Calculated properties

Calculations on the thallium silver manganese chloride TlAg2MnCl6 (P1, triclinic) with r2SCAN+U+rVV10 yield a Tl 6s orbital occupancy per atom of 2.0, an EF-referenced center of mass of the occupied Tl 6s partial DOS of -3.44 eV, a Tl 6p orbital occupancy per atom of 0.8, an Ag 4d orbital occupancy per atom of 9.7, an EF-referenced center of mass of the occupied Ag 4d partial DOS of -2.82 eV and a Mn 3d orbital occupancy per atom of 5.2. With r2SCAN+rVV10, we obtain for the titanium telluride Ti3Te4 (P63/m, hexagonal) a Ti 3d orbital occupancy per atom of 3.0, an EF-referenced center of mass of the occupied Ti 3d partial DOS of -1.99 eV, a Te 5s orbital occupancy per atom of 1.8, an EF-referenced center of mass of the occupied Te 5s partial DOS of -11.78 eV, a Te 5p orbital occupancy per atom of 4.4 and an EF-referenced center of mass of the occupied Te 5p partial DOS of -3.46 eV. With r2SCAN+rVV10, we obtain for C15H22AlNO (P-1, triclinic) a C 2p orbital occupancy per atom of 3.0, a centroid of the occupied C 2p PDOS (E_VBM = 0) of -4.03 eV, an O 2p orbital occupancy per atom of 4.4 and a centroid of the occupied O 2p PDOS (E_VBM = 0) of -4.98 eV. Calculations on the rubidium potassium thallium chloride RbKTlCl3 (P21/m, monoclinic) with r2SCAN+rVV10 yield a Tl 6p orbital occupancy per atom of 0.8, a Cl 3p orbital occupancy per atom of 5.7 and a centroid of the occupied Cl 3p PDOS (E_VBM = 0) of -1.43 eV. With r2SCAN meta-GGA, we obtain for the sodium copper arsenide Na2CuAs (Cmcm, orthorhombic) a Cu 3d orbital occupancy per atom of 9.8, a centroid of the occupied Cu 3d PDOS (E_VBM = 0) of -2.38 eV, an As 4s orbital occupancy per atom of 1.7, a centroid of the occupied As 4s PDOS (E_VBM = 0) of -10.37 eV, an As 4p orbital occupancy per atom of 4.6 and a centroid of the occupied As 4p PDOS (E_VBM = 0) of -2.02 eV. With r2SCAN+rVV10, we obtain for C12H16Cd5Cl2N28O2 (P-1) a N 2p orbital occupancy per atom of 3.3, a centroid of the occupied N 2p PDOS (E_VBM = 0) of -4.38 eV, a H 1s orbital occupancy per atom of 0.7, a centroid of the occupied H 1s PDOS (E_VBM = 0) of -5.18 eV, a Cl 3p orbital occupancy per atom of 5.7 and a centroid of the occupied Cl 3p PDOS (E_VBM = 0) of -1.70 eV. Calculations on Y2CuSn4 (Amm2) with r2SCAN meta-GGA yield an Y 4d orbital occupancy per atom of 2.2, an EF-referenced center of mass of the occupied Y 4d partial DOS of -2.23 eV, a Cu 3d orbital occupancy per atom of 9.7, an EF-referenced center of mass of the occupied Cu 3d partial DOS of -3.69 eV, a Sn 5s orbital occupancy per atom of 1.4 and an EF-referenced center of mass of the occupied Sn 5s partial DOS of -7.62 eV. Calculations on KCuAm2Se4 (Cmcm) with r2SCAN+rVV10 yield a K 3p orbital occupancy per atom of 6.0, an EF-referenced center of mass of the occupied K 3p partial DOS of -13.84 eV, a Cu 3d orbital occupancy per atom of 9.7, an EF-referenced center of mass of the occupied Cu 3d partial DOS of -2.27 eV, an Am 6d orbital occupancy per atom of 2.0 and an Am 5f orbital occupancy per atom of 6.5.